Relaxed structures from a DFT study of the reaction AlCl3(g) + NH2* → NH(AlCl2)* + HCl(g) (exchange with a surface group; the two bonds swap partners) at a surface Al atom on otherwise clean AlN(10-10); a neighbouring N bears H

They can include metastable forms, forms that only their symmetry keeps from distorting, and reference structures, such as a clean host or a free molecule. Many lattices were held, and may come from another functional. Learned potentials proposed many of the starting structures, and made any amorphous part.

A slab (49 Al, 3 Cl, 19 H and 49 N atoms), relaxed in r2SCAN+rVV10 with the first 48 atoms held:
120
Lattice="12.4152 0 0 0 9.9456 0 0 0 25" pbc="T T F"
H 0 4.48 6
H 3.104 4.48 6
H 6.208 4.48 6
H 9.311 4.48 6
H 0 9.453 6
H 3.104 9.453 6
H 6.208 9.453 6
H 9.311 9.453 6
H 0 2.213 6.542
H 3.104 2.213 6.542
H 6.208 2.213 6.542
H 9.311 2.213 6.542
H 0 7.186 6.542
H 3.104 7.186 6.542
H 6.208 7.186 6.542
H 9.311 7.186 6.542
Al 0 0 7.501
Al 3.104 0 7.501
Al 6.208 0 7.501
Al 9.311 0 7.501
N 0 1.898 7.501
N 3.104 1.898 7.501
N 6.208 1.898 7.501
N 9.311 1.898 7.501
Al 0 4.973 7.501
Al 3.104 4.973 7.501
Al 6.208 4.973 7.501
Al 9.311 4.973 7.501
N 0 6.871 7.501
N 3.104 6.871 7.501
N 6.208 6.871 7.501
N 9.311 6.871 7.501
Al 1.552 2.486 8.397
Al 4.656 2.486 8.397
Al 7.76 2.486 8.397
Al 10.863 2.486 8.397
N 1.552 4.385 8.397
N 4.656 4.385 8.397
N 7.76 4.385 8.397
N 10.863 4.385 8.397
Al 1.552 7.459 8.397
Al 4.656 7.459 8.397
Al 7.76 7.459 8.397
Al 10.863 7.459 8.397
N 1.552 9.357 8.397
N 4.656 9.357 8.397
N 7.76 9.357 8.397
N 10.863 9.357 8.397
N 1.559 1.875 10.177
N 4.65 1.875 10.175
N 7.755 1.878 10.18
N 10.87 1.875 10.18
Al 1.55 4.928 10.194
Al 4.655 4.938 10.182
Al 7.762 4.932 10.193
Al 10.865 4.932 10.197
N 1.555 6.841 10.178
N 4.658 6.846 10.176
N 7.758 6.843 10.18
N 10.862 6.844 10.177
Al 1.55 9.916 10.194
Al 4.653 9.917 10.19
Al 7.762 9.914 10.194
Al 10.866 9.912 10.196
Al 9.318 2.477 11.042
Al 0 7.453 11.045
Al 3.102 7.46 11.036
Al 6.208 7.458 11.036
Al 9.314 7.451 11.044
Al 0.017 2.473 11.07
Al 3.101 2.465 11.086
Al 6.19 2.469 11.055
N 0 4.36 11.079
N 3.122 4.358 11.076
N 6.196 4.364 11.09
N 9.306 4.364 11.091
N 0 9.337 11.082
N 3.108 9.34 11.08
N 6.206 9.338 11.083
N 9.309 9.336 11.086
N 9.317 1.849 12.874
N 0.015 1.852 12.89
N 3.096 1.873 12.895
N 6.199 1.869 12.871
Al 0.006 4.911 12.948
Al 3.056 4.918 12.886
Al 6.249 4.93 12.905
N 3.125 6.814 12.87
N 6.201 6.824 12.887
N 9.305 6.82 12.882
N 12.409 6.812 12.867
Al 3.083 9.919 12.94
Al 6.215 9.916 12.937
Al 9.317 4.92 12.965
Al 0.006 9.897 12.959
Al 9.317 9.896 12.956
Al 7.763 2.586 13.493
Al 10.877 2.583 13.522
Al 1.552 7.532 13.516
Al 4.651 7.611 13.488
Al 7.761 7.575 13.519
Al 10.868 7.559 13.518
Al 4.648 2.441 13.737
Al 1.547 2.568 13.697
N 4.659 4.325 13.717
N 7.752 4.337 13.735
N 10.865 4.335 13.724
N 1.561 4.358 13.696
N 1.557 9.277 13.695
N 7.754 9.324 13.723
N 10.864 9.308 13.722
N 4.654 9.354 13.728
H 4.613 4.629 14.695
H 4.6 0.849 15.481
N 4.654 1.876 15.584
Cl 1.455 1.888 15.933
H 5.572 2.044 16
Al 3.382 2.521 16.839
Cl 3.578 4.633 16.924
Cl 3.556 1.537 18.679

A slab (49 Al, 3 Cl, 19 H and 49 N atoms), relaxed in r2SCAN+rVV10 with the first 48 atoms held:
120
Lattice="12.4152 0 0 0 9.9456 0 0 0 25" pbc="T T F"
H 0 4.48 6
H 3.104 4.48 6
H 6.208 4.48 6
H 9.311 4.48 6
H 0 9.453 6
H 3.104 9.453 6
H 6.208 9.453 6
H 9.311 9.453 6
H 0 2.213 6.542
H 3.104 2.213 6.542
H 6.208 2.213 6.542
H 9.311 2.213 6.542
H 0 7.186 6.542
H 3.104 7.186 6.542
H 6.208 7.186 6.542
H 9.311 7.186 6.542
Al 0 0 7.501
Al 3.104 0 7.501
Al 6.208 0 7.501
Al 9.311 0 7.501
N 0 1.898 7.501
N 3.104 1.898 7.501
N 6.208 1.898 7.501
N 9.311 1.898 7.501
Al 0 4.973 7.501
Al 3.104 4.973 7.501
Al 6.208 4.973 7.501
Al 9.311 4.973 7.501
N 0 6.871 7.501
N 3.104 6.871 7.501
N 6.208 6.871 7.501
N 9.311 6.871 7.501
Al 1.552 2.486 8.397
Al 4.656 2.486 8.397
Al 7.76 2.486 8.397
Al 10.863 2.486 8.397
N 1.552 4.385 8.397
N 4.656 4.385 8.397
N 7.76 4.385 8.397
N 10.863 4.385 8.397
Al 1.552 7.459 8.397
Al 4.656 7.459 8.397
Al 7.76 7.459 8.397
Al 10.863 7.459 8.397
N 1.552 9.357 8.397
N 4.656 9.357 8.397
N 7.76 9.357 8.397
N 10.863 9.357 8.397
N 1.557 1.879 10.18
N 4.662 1.875 10.175
N 7.753 1.876 10.177
N 10.856 1.875 10.179
Al 1.55 4.932 10.193
Al 4.657 4.939 10.182
Al 7.762 4.928 10.194
Al 10.862 4.932 10.197
N 1.554 6.842 10.179
N 4.654 6.846 10.176
N 7.757 6.842 10.178
N 10.865 6.844 10.176
Al 1.549 9.914 10.193
Al 4.658 9.918 10.19
Al 7.762 9.916 10.194
Al 10.861 9.912 10.196
Al 12.409 2.477 11.041
Al 3.103 7.458 11.035
Al 6.209 7.46 11.036
Al 9.312 7.453 11.045
Al 12.413 7.452 11.045
Al 3.122 2.47 11.054
Al 6.211 2.465 11.086
Al 9.295 2.473 11.07
N 0.006 4.364 11.09
N 3.116 4.364 11.09
N 6.19 4.358 11.077
N 9.312 4.36 11.079
N 0.002 9.336 11.085
N 3.106 9.338 11.082
N 6.204 9.34 11.079
N 9.312 9.337 11.082
N 12.409 1.848 12.873
N 3.113 1.869 12.87
N 6.216 1.873 12.895
N 9.297 1.852 12.891
Al 3.064 4.929 12.905
Al 6.256 4.917 12.887
Al 9.306 4.91 12.949
N 0.006 6.821 12.881
N 3.111 6.824 12.886
N 6.187 6.813 12.87
N 9.318 6.812 12.867
Al 3.096 9.916 12.935
Al 6.229 9.919 12.938
Al 12.41 4.92 12.964
Al 9.306 9.897 12.958
Al 12.409 9.896 12.955
Al 1.549 2.585 13.493
Al 10.85 2.583 13.522
Al 7.76 7.531 13.517
Al 1.551 7.575 13.52
Al 4.661 7.61 13.488
Al 10.859 7.558 13.52
Al 4.664 2.44 13.736
Al 7.765 2.567 13.698
N 1.56 4.336 13.733
N 4.652 4.325 13.718
N 10.862 4.335 13.723
N 7.751 4.357 13.696
N 1.557 9.324 13.722
N 7.755 9.277 13.694
N 10.863 9.308 13.721
N 4.658 9.353 13.727
H 4.699 4.626 14.697
H 4.708 0.839 15.468
N 4.656 1.865 15.579
Cl 7.858 1.878 15.931
H 3.738 2.033 15.997
Al 5.928 2.5 16.837
Cl 5.744 4.613 16.928
Cl 5.743 1.5 18.667

A slab (49 Al, 3 Cl, 19 H and 49 N atoms), relaxed in r2SCAN+rVV10 with the first 48 atoms held:
120
Lattice="12.4152 0 0 0 9.9456 0 0 0 25" pbc="T T F"
H 0 4.48 6
H 3.104 4.48 6
H 6.208 4.48 6
H 9.311 4.48 6
H 0 9.453 6
H 3.104 9.453 6
H 6.208 9.453 6
H 9.311 9.453 6
H 0 2.213 6.542
H 3.104 2.213 6.542
H 6.208 2.213 6.542
H 9.311 2.213 6.542
H 0 7.186 6.542
H 3.104 7.186 6.542
H 6.208 7.186 6.542
H 9.311 7.186 6.542
Al 0 0 7.501
Al 3.104 0 7.501
Al 6.208 0 7.501
Al 9.311 0 7.501
N 0 1.898 7.501
N 3.104 1.898 7.501
N 6.208 1.898 7.501
N 9.311 1.898 7.501
Al 0 4.973 7.501
Al 3.104 4.973 7.501
Al 6.208 4.973 7.501
Al 9.311 4.973 7.501
N 0 6.871 7.501
N 3.104 6.871 7.501
N 6.208 6.871 7.501
N 9.311 6.871 7.501
Al 1.552 2.486 8.397
Al 4.656 2.486 8.397
Al 7.76 2.486 8.397
Al 10.863 2.486 8.397
N 1.552 4.385 8.397
N 4.656 4.385 8.397
N 7.76 4.385 8.397
N 10.863 4.385 8.397
Al 1.552 7.459 8.397
Al 4.656 7.459 8.397
Al 7.76 7.459 8.397
Al 10.863 7.459 8.397
N 1.552 9.357 8.397
N 4.656 9.357 8.397
N 7.76 9.357 8.397
N 10.863 9.357 8.397
N 1.557 1.879 10.18
N 4.663 1.875 10.175
N 7.753 1.875 10.177
N 10.857 1.875 10.179
Al 1.55 4.932 10.193
Al 4.657 4.939 10.182
Al 7.762 4.928 10.194
Al 10.862 4.932 10.197
N 1.554 6.842 10.179
N 4.654 6.846 10.176
N 7.757 6.841 10.178
N 10.865 6.844 10.176
Al 1.55 9.914 10.193
Al 4.658 9.917 10.19
Al 7.762 9.916 10.194
Al 10.861 9.912 10.196
Al 12.409 2.477 11.041
Al 3.103 7.457 11.035
Al 6.21 7.46 11.036
Al 9.312 7.453 11.046
Al 12.413 7.451 11.045
Al 3.122 2.469 11.054
Al 6.211 2.465 11.086
Al 9.295 2.473 11.07
N 0.006 4.363 11.09
N 3.116 4.363 11.09
N 6.19 4.358 11.077
N 9.312 4.36 11.079
N 0.002 9.336 11.085
N 3.106 9.338 11.082
N 6.204 9.34 11.08
N 9.312 9.337 11.081
N 12.41 1.848 12.873
N 3.113 1.868 12.869
N 6.216 1.873 12.895
N 9.297 1.851 12.89
Al 3.064 4.929 12.905
Al 6.256 4.917 12.887
Al 9.306 4.91 12.948
N 0.006 6.82 12.881
N 3.111 6.824 12.886
N 6.186 6.813 12.87
N 9.317 6.811 12.867
Al 3.096 9.915 12.935
Al 6.23 9.918 12.939
Al 12.41 4.919 12.963
Al 9.306 9.896 12.958
Al 12.409 9.895 12.955
Al 1.549 2.585 13.493
Al 10.85 2.582 13.522
Al 7.759 7.53 13.519
Al 1.551 7.574 13.52
Al 4.661 7.61 13.488
Al 10.859 7.556 13.52
Al 4.664 2.439 13.736
Al 7.765 2.567 13.697
N 1.56 4.336 13.732
N 4.653 4.324 13.718
N 10.863 4.334 13.723
N 7.752 4.357 13.697
N 1.558 9.324 13.722
N 7.755 9.276 13.695
N 10.862 9.306 13.72
N 4.658 9.353 13.727
H 4.699 4.627 14.697
H 4.713 0.831 15.455
N 4.657 1.857 15.577
Cl 7.861 1.878 15.93
H 3.738 2.017 15.997
Al 5.929 2.491 16.836
Cl 5.74 4.604 16.938
Cl 5.752 1.494 18.668

A slab (49 Al, 2 Cl, 18 H and 49 N atoms), relaxed in r2SCAN+rVV10 with the first 48 atoms held:
118
Lattice="12.4152 0 0 0 9.9456 0 0 0 25" pbc="T T F"
H 0 4.48 6
H 3.104 4.48 6
H 6.208 4.48 6
H 9.311 4.48 6
H 0 9.453 6
H 3.104 9.453 6
H 6.208 9.453 6
H 9.311 9.453 6
H 0 2.213 6.542
H 3.104 2.213 6.542
H 6.208 2.213 6.542
H 9.311 2.213 6.542
H 0 7.186 6.542
H 3.104 7.186 6.542
H 6.208 7.186 6.542
H 9.311 7.186 6.542
Al 0 0 7.501
Al 3.104 0 7.501
Al 6.208 0 7.501
Al 9.311 0 7.501
N 0 1.898 7.501
N 3.104 1.898 7.501
N 6.208 1.898 7.501
N 9.311 1.898 7.501
Al 0 4.973 7.501
Al 3.104 4.973 7.501
Al 6.208 4.973 7.501
Al 9.311 4.973 7.501
N 0 6.871 7.501
N 3.104 6.871 7.501
N 6.208 6.871 7.501
N 9.311 6.871 7.501
Al 1.552 2.486 8.397
Al 4.656 2.486 8.397
Al 7.76 2.486 8.397
Al 10.863 2.486 8.397
N 1.552 4.385 8.397
N 4.656 4.385 8.397
N 7.76 4.385 8.397
N 10.863 4.385 8.397
Al 1.552 7.459 8.397
Al 4.656 7.459 8.397
Al 7.76 7.459 8.397
Al 10.863 7.459 8.397
N 1.552 9.357 8.397
N 4.656 9.357 8.397
N 7.76 9.357 8.397
N 10.863 9.357 8.397
N 4.668 1.872 10.149
N 1.539 1.871 10.153
N 7.741 1.886 10.207
N 10.868 1.881 10.196
Al 1.54 4.938 10.176
Al 4.663 4.945 10.174
Al 7.76 4.929 10.198
Al 10.866 4.932 10.204
N 1.545 6.836 10.169
N 4.664 6.846 10.173
N 7.758 6.846 10.185
N 10.877 6.845 10.193
Al 1.546 9.91 10.188
Al 4.656 9.915 10.186
Al 7.759 9.92 10.203
Al 10.866 9.91 10.202
Al 3.106 2.458 10.992
N 3.108 4.355 11.048
Al 3.092 7.454 11.022
Al 6.208 7.475 11.043
N 3.104 9.318 11.041
Al 0.024 2.462 11.089
Al 6.164 2.46 11.108
Al 9.309 2.479 11.068
N 0.015 4.358 11.1
N 6.19 4.356 11.094
N 9.308 4.367 11.099
Al 0.021 7.454 11.084
Al 9.32 7.452 11.054
N 0.003 9.338 11.092
N 9.31 9.34 11.091
N 6.203 9.36 11.1
N 3.122 1.817 12.694
Al 3.065 4.953 12.809
N 3.105 6.823 12.824
N 0.046 1.85 12.935
N 9.302 1.859 12.91
Al 6.253 4.93 12.896
Al 12.401 4.915 12.937
N 0.044 6.815 12.932
N 6.201 6.823 12.885
N 9.315 6.822 12.894
Al 3.097 9.888 12.88
N 6.106 1.9 12.999
Al 9.315 4.918 12.974
Al 0.016 9.886 12.968
Al 6.186 9.937 12.985
Al 9.313 9.899 12.966
Al 4.638 7.593 13.482
Al 7.76 7.58 13.519
Al 10.883 7.554 13.54
Al 7.726 2.584 13.554
Al 10.886 2.572 13.554
Al 1.695 2.381 13.686
N 1.569 4.289 13.708
N 7.747 4.345 13.742
N 10.872 4.331 13.726
N 4.635 4.368 13.695
Al 1.606 7.539 13.702
N 1.577 9.322 13.713
N 4.631 9.332 13.719
N 7.747 9.329 13.724
N 10.867 9.307 13.722
Al 4.424 2.478 13.815
H 4.636 4.705 14.661
N 2.985 2.641 15.252
Al 1.95 4.212 15.508
Cl 2.344 6.461 15.854
H 2.984 1.983 16.03
Cl 0.453 3.778 16.941
